Calculated properties

We ran r²SCAN on a (101)-oriented Rh₄NiIn₅ surface in P4/mmm (9.2 Å film) and found that its specific surface energy is 1.8 J m-2.